Simulation summary

We ran PBEsol at r²SCAN's lattice on the N–vacancy complex (N<sub>O</sub>–V<sub>O</sub>) in C-type Y<sub>2</sub>O<sub>3</sub> (charge 0, C1 symmetry) and found that its interatomic distance d_N–Y from the defect N, averaged over 4 adjacent Y atoms is 2.248 angstrom.